DFT results

- Nb7Ir6 (space group R-3m): r²SCAN+rVV10 formation energy -0.53 eV/atom
- In₃Al₂NAs₃Sb (space group No. 8): DFT (r2SCAN) formation energy -0.39 eV/atom
- Y₃La₃PSb₅ (space group No. 1): DFT (r2SCAN) formation energy -1.50 eV/atom
- InTiY₂N (space group No. 123): DFT (PBEsol) formation energy -1.01 eV/atom
- Cu₈Au₃ (space group No. 12): DFT (r2SCAN) formation energy -0.04 eV/atom
- RhKSe₂ (space group No. 160): DFT (r2SCAN) formation energy -0.87 eV/atom
- Mo₃W₂S₅Se₅ (space group No. 8): r²SCAN+D3(BJ) formation energy -0.87 eV/atom
- β-osmium tetraphosphide (space group No. 2): MACE-MPA-0 (machine-learned potential) formation energy -0.40 eV/atom
- In₄Au₄CuCo₃ (space group No. 10): PET-OMat-S (machine-learned potential) formation energy -0.01 eV/atom
- Ta3NbPt8 (space group Immm): DFT (PBEsol) formation energy -0.73 eV/atom
- Ni₃Te₂Se₄ (space group No. 12): MACE-MPA-0 (machine-learned potential) formation energy -0.25 eV/atom
- Sr6RhGa2 (space group P-62m): DFT (r2SCAN) formation energy -0.27 eV/atom